{"compound": "LiCa2NSe", "space_group": "#123", "system": "neutral missing nitrogen atom (v(N)), 40-site supercell, all Δμ = 0 relative to the elemental phases", "method": "PBEsol", "formation energy [eV]": 3.08}
{"compound": "Ir2Si", "space_group": "Pnma", "system": "Pt substituting for Ir (site 1 of 2), 1 in 16", "method": "PBEsol", "density of states within about 0.4 eV of the Fermi level [states/eV per atom]": 0.494}
{"compound": "In4AlP3As2", "space_group": "#44", "method": "r²SCAN", "formation energy [eV per atom]": -0.43}
{"compound": "HfPdSi", "space_group": "Pnma", "system": "As substituting for Si, 1 in 8", "method": "HSE06", "theoretical gap between filled and empty levels [eV]": 0.000}
{"compound": "HfRhCoIn", "space_group": "#119", "system": "iron-for-rhodium substitution (Fe(Rh)), substitution level 1/8", "method": "N12", "remark": "doubtful: it includes the strain energy of another functional's geometry", "substitution energy [eV]": 1.05}
{"compound": "CaScSe2", "space_group": "#129", "system": "(100) slab, 6.0 Å slab", "method": "r²SCAN+rVV10", "surface energy [J/m²]": 1.04}
{"compound": "MgHf4N5", "space_group": "#87", "system": "(001) slab, 8.9 Å slab", "method": "HSE12s", "work function [eV]": 1.56}
{"compound": "LaTiNO2", "space_group": "#24", "system": "chlorine-for-oxygen substitution (Cl(O)) (5-fold site), with 12.5% chlorine", "method": "WC", "theoretical widest gap near the Fermi level [eV]": 1.288, "theoretical gap between filled and empty levels [eV]": 0.000}
{"compound": "CaMg3F8", "space_group": "#71", "method": "HSE06+BSE", "refractive index at 589 nm with excitons": 1.451}
{"compound": "Zr4RhGa", "space_group": "I422", "system": "(100) surface, 6.6 Å film", "method": "PBEsol", "surface energy [J/m²]": 1.98}
{"compound": "Cd4HgS3Se2", "space_group": "#44", "system": "(010) slab, 10.5 Å slab", "method": "HSE06", "theoretical smallest direct gap [eV]": 2.012}
{"compound": "LaPtIn3", "space_group": "#107", "system": "tin-for-indium substitution (Sn(In)) (9-fold site), substitution level 1/15", "method": "BEEF-vdW", "density of states within about 0.4 eV of the Fermi level [states/eV per atom]": 0.489}
{"compound": "MgGa12", "space_group": "#204", "system": "neutral interstitial hydrogen (H(i)), 26-atom supercell, Mg-rich conditions", "method": "WC", "remark": "doubtful: it includes the strain energy of another functional's geometry", "formation energy [eV]": 0.69}
{"compound": "BaSr3Zr4O12", "space_group": "#6", "system": "tin-for-zirconium substitution (Sn(Zr)) (site 1 of 2), substitution level 1/8", "method": "HSE06", "theoretical widest gap near the Fermi level [eV]": 5.326, "theoretical gap between filled and empty levels [eV]": 5.326}
{"compound": "VNi", "space_group": "P4/nmm", "system": "(101) surface, 10.3 Å film", "method": "MVS", "theoretical band gap [eV]": 0.00}
{"compound": "Zn3Al2Se6", "space_group": "R3", "method": "r²SCAN", "formation energy [eV per atom]": -0.92}